bixbyite In2O3, magnesium–magnesium defect pair (MgIn–MgIn), lowest-energy configuration for each charge state | r²SCAN (remark: not checked against measurements) | relaxation volume in charge state 0 -7.9 Å^3 | lowest (most negative or least positive) strain derivative of the formation energy among defect orientations, (001) biaxial tension, q = 0 42 meV/% | biaxial strain coefficient of the defect formation energy ((001) plane, tensile positive), highest value over all orientations, charge state 0 164 meV/% | strain derivative of the defect formation energy for uniaxial stress along [110] (tensile strain positive), charge state 0, minimum over defect orientations 9 meV/% | strain derivative of the defect formation energy for uniaxial stress along [110] (tensile strain positive), charge state 0, maximum over defect orientations 85 meV/%
Zr(CH3)Br3 at Al-terminated ZrAl3(110) (D0₂₃ phase) | r2SCAN+rVV10//rev-vdW-DF2 (remark: the same calculation in rev-vdW-DF2 missed its lab check) | formation energy ΔEf with respect to solid zirconium and gaseous HBr, CH4 and H2 -6.42 eV
alpha-Al2O3 [R-3c], Hf on Al's site next to interstitial H, net spin 1 μB at charge -1 and 0 μB at charge -2, in a metastable form at charge -1 | DD-r2SCAN (remark: such values missed their lab check) | vertical defect-to-conduction-band transition energy, initial charge -2 3.83 eV | vertical photoluminescence energy for hole capture at charge -2 6.32 eV
H-covered Ge(001)-2×1, reaction H* + H* → H2(g) (recombinative desorption) at neighbouring atoms of two dimers in one row (Ge-H and Si-H), slab model with a 2.56 nm² lateral cell | RPBE//r2SCAN+rVV10 (remark: not checked against measurements) | reaction energy ΔEr to the isolated products 1.66 eV | pre-desorption reaction energy (to adsorbed products) 1.69 eV | energy needed to release the adsorbed product into the gas phase -0.03 eV
monoclinic HfO2 [P2_1/c, no. 14], tin–tungsten defect pair (SnHf–WHf), charge 0, spin 1, about C1 symmetry, nucleus: Sn with 7 O at 2.03 to 2.35 Å, part of the defect, 3.41 Å from the atom with the most spin | r2SCAN on HSE06 geometries (remark: the isotropic part lacks core polarization) | ¹¹⁹Sn isotropic hyperfine parameter -596 MHz | A_dip(¹¹⁹Sn) (A∥ = A_iso + 2A_dip) -4.22 MHz
GaP (F-43m) with a substitutional beryllium concentration of 1.5×10²¹ cm⁻³ (6.25% of the gallium sublattice), periodic charge-neutral doping, pristine r2SCAN lattice constants, SOC not included | HSE06 on r2SCAN geometries (remark: this method missed its lab check) | calculated doping-induced change in the separation of the host-like conduction and valence band edges -0.028 eV
cubic Dy2O3, Rh on Dy's site, on the 8a site with 6 O neighbours at a mean 2.28 Å | HSE06 | PL band width W(300 K) for electron capture by the +1 state 0.60 eV
low-density a-InGaZnO4 (4.75 g/cm³) with interstitial H, number of atoms: 168, sample index: 5 | HSE06 + transition-state theory with r2SCAN prefactors (remark: a learned potential made the glass; the activation energy is too high, to judge by measurements) | base-10 logarithm of the defect diffusivity in cm²/s at 100 °C, Fermi energy at the conduction band edge, with trapping at charge -1 -20.7 | base-10 logarithm of the defect diffusivity in cm²/s at 200 °C, Fermi energy at the conduction band edge, with trapping at charge -1 -16.5 | base-10 logarithm of the defect diffusivity in cm²/s at 300 °C, Fermi energy at the conduction band edge, with trapping at charge -1 -13.9 | base-10 logarithm of the defect diffusivity in cm²/s at 400 °C, Fermi energy at the conduction band edge, with trapping at charge -1 -12.0
bare, unpassivated (100) MgO, surface Mg atom (bonded to 5 O, and to F of the adsorbate; 0.2 Å above the adsorbate-free surface's top heavy atom; one of 2 alike) beside reacted NF3 (split into FN (on Mg and O) and 2 × F (on Mg)), surface coverage 0.71 nm⁻² | r2SCAN+rVV10 (remark: other products may be lower) | shortest Mg–O bond 1.96 Å | length of the longest magnesium–oxygen bond 2.37 Å | r(Mg_surf–F_ads) 1.89 Å
RhAl [Pm-3m, no. 221], vacancy-mediated migration of yttrium, Al-site substitutional–vacancy pair, vacancy also on the Al site | RPBE on r2SCAN geometries (remark: not checked against measurements; an upper bound; activation energies built on it missed their lab check) | 3D migration barrier 1.78 eV | energy of the highest solute–vacancy exchange transition state above the lowest-energy solute–vacancy pair 1.34 eV
Q³ α-cristobalite SiO2(101) surface (4.9 SiOH nm⁻²), band of the O-H stretch of weakly hydrogen-bonded OH bonded to Si (the lower in wavenumber of 2 such; one mode per cell) at the reacting site before the step Al-O-H* + HfCl4 → Al-O-HfCl3* + HCl (earlier: AlMe3 monomer binds at O-H and loses Me as CH4, then H2O replaces the grafted group's Me with OH, releasing CH4 (twice)), computational cell 1.6 nm² in area | PBEsol (remark: not checked against measurements) | integrated IR absorption intensity per cell, polarised along the surface normal 13 km/mol
HfSiO4 [I4_1/amd, no. 141], aluminum–fluorine defect pair (AlSi–FO), charge -1, spin 1/2, about Cs symmetry, nucleus: Al with 3 O at 1.70 Å and 1 F at 1.74 Å, part of the defect, 3.84 Å from the atom with the most spin | HSE06 (remark: this charge is never the stable one) | quadrupole coupling constant CQ(²⁷Al) 15.2 MHz | quadrupole asymmetry parameter 0.87 | N↑ − N↓ in the atom's Voronoi cell 0.001 electrons
gaseous TaCl3(OiPr)2, name: trichlorodiisopropoxotantalum | ωB97X-D3(BJ) | widest Cl–Ta–O angle 122 deg | O–Ta–O angle 117 deg
Zn at the W(001)/TiN(001) coincidence interface, 1 solute per 0.80 nm², 8:9 surface unit cell match, twist angle 45°, TiN strain -0.2% and -0.2% | r²SCAN (remark: not checked against measurements; an idealized interface, with no sites tried inside the TiN) | min E_seg vs. substitutional solute in bulk W (E_seg < 0: segregation favored) -1.86 eV
polar orthorhombic (Pca21) HfO2 with Lu on 6.25% of the cation sites and compensating vacancies on 1.56% of the O sites, (001)-oriented film at 0% epitaxial strain, biaxial, one Hf30Lu2O63 special quasirandom structure, uniform switching in which polar layers become spacers and vice versa | HSE06 on r2SCAN+rVV10 geometries | calculated energy band gap (at the transition state) 5.5 eV
amorphous Ga-Zn oxide (Ga:Zn = 5:1), O atom (bonded to 3 Ga; 3.93 Å from the defect) at an O vacancy with one H 2.0 Å away (charge -1; as H on metal; the missing O was bonded to 3 Ga; the metals nearest to the vacant site are Ga at 1.2 Å, Ga at 1.5 Å, Ga at 2.9 Å, Ga at 3.3 Å and Ga at 3.5 Å) | r²SCAN (remark: not checked against measurements; a learned potential made the glass; metals trap two of the electrons; includes a lasting rearrangement of the glass; without the cell's charged background, about 0.2 eV higher per unit of positive charge; with the core hole its sign may differ) | initial-state contribution to the O 1s binding energy shift from the average over O atoms in the defect-free film 0.51 eV | initial-state oxygen 1s core-electron binding energy minus that of the same atom without the defect 0.05 eV
Ag-atom interstitial in amorphous SiCN:H film material with hydrogen concentration of 39 at.%, q = +2, EF = Eg/2 above the VBM, average of the lowest-energy sites of all cells | HSE06 on r2SCAN geometries (remark: not checked against measurements; the glass is a bond-switching model; charge or spin leaves the guest in some cells; an electronic state is unsure) | solution energy referenced to the isolated Ag atom 2.12 eV
cubic Sc2O3 [Ia-3, no. 206], interstitial argon atom (Ar_i) | r²SCAN (remark: the spin is unsure; a lower state may be missing; the guest may have taken a host atom's site) | unpaired-electron count n_unp at a net charge of +2 0.0
α-quartz GeO2, fluorine–vacancy defect pair (FO–VGe), charge 0, spin 1/2, about C1 symmetry, nucleus: Ge with 4 O at 1.74 to 1.77 Å, 1.77 Å from the atom with the most spin | HSE06 (remark: the isotropic part lacks core polarization) | isotropic ⁷³Ge hyperfine constant 25.8 MHz | ⁷³Ge axial hyperfine parameter b (defined by A∥ = a + 2b) -0.61 MHz
clean (0001) surface of ruthenium, band of the Ru-O stretch of O bonded to Ru (one mode per cell) at the reacting site after the step RuO4 → RuO3* + O*, computational cell 1.0 nm² in area | r2SCAN+rVV10 (remark: such values missed their lab check in r2SCAN+rVV10; the product may have lower forms) | harmonic wavenumber 956 cm⁻¹
the reaction SiHCl3* → SiHCl2* + Cl* on Si-terminated tetragonal WSi2(112) precovered with 6.4 Br per nm², 1.24 nm² cell | harmonic transition-state theory on RPBE//rev-vdW-DF2 (remark: the layer has a lower arrangement that the search missed; the barrier may be too high, as the path starts above the reactants' lowest state; the surface itself rearranges; the layer rearranges into a higher form than its reference, and a lower one may exist) | log10 of the probability of reaction per impinging gas molecule at 300 °C, provided the layer does not block it -35.2
Zn_Ta in a-Ru37Ta37N26, site average | PBEsol on r2SCAN geometries (remark: not checked against measurements; a learned potential made the glass; only 2 sites gave a value) | site-substitution energy against elemental bulk Zn and Ta 1.91 eV
the second intermediate in the aqueous oxidation of the Ge-Si bond of Ge(OH)F2-SiH3 (a cluster model of SiGe) by peracetic acid, 3 further explicit waters, etchant at 1 mol/L, multistep oxidation; at this point: with the bond broken and nothing in its place | B3LYP-D4/C-PCM | Ge–Si_LG distance (LG: leaving group) 4.129 Å
β-Si3N4(0001) with 6.0 × 10¹⁴ NH2/cm² and 6.0 × 10¹⁴ NH/cm², etch step (*N)2(*NH)SiBr + HF(g) → (*N)2(*NH)SiF + HBr(g) (HF replacing Br), simulation box with 1.50 nm² in-plane area | rev-vdW-DF2//r2SCAN+rVV10 (remark: not checked against measurements) | reactant adsorption energy (negative if bound) -0.77 eV